r2SCAN+rVV10 gives orthorhombic K<sub>2</sub>LiP [Cmcm, No. 63] a nearest neighbours (Li–P) of 2.39 Å and a nearest neighbours (K–K) of 3.27 Å.
r2SCAN gives monoclinic Li<sub>2</sub>B<sub>2</sub>Se<sub>5</sub> [C2/c, No. 15] a nearest neighbours (B–Se) of 2.05 Å and a nearest neighbours (Li–Se) of 2.57 Å.